DFT results

We ran HSE06 on the elementary silicon diffusion step along the O–Si⁴⁺–NH linkage (O replaced by NH) at the SiO2-on-Si(001) boundary (structural model A, around site 19, 144° and 155° Si–O–Si bridges) and found that its formation energy relative to the atom in crystalline Si is 2.73 eV, its energy change in the hop is 0.828 eV and its migration barrier is 1.98 eV.